DD-r2SCAN predicts that Ga on Si's site next to Zr on Si's site in alpha-quartz SiO2 (P3221) (net spin 1 μB at charge 0 and 0 μB at charge -1) (remark: the pair isn't bound at some charges; such values missed their lab check) has a Franck–Condon relaxation energy in charge state 0 after a vertical transition from charge state -1 of 1.64 eV, a mean number of phonons emitted (Huang–Rhys factor) on relaxing in charge state 0 from the charge -1 geometry of 57, an effective harmonic phonon energy of the q = 0 potential energy curve in the 0/-1 configuration coordinate diagram of 24 meV, a Franck–Condon relaxation energy in charge state -1 after a vertical transition from charge state 0 of 1.78 eV, a mean number of phonons emitted (Huang–Rhys factor) on relaxing in charge state -1 from the charge 0 geometry of 55 and an effective harmonic phonon energy of the q = -1 potential energy curve in the 0/-1 configuration coordinate diagram of 28 meV.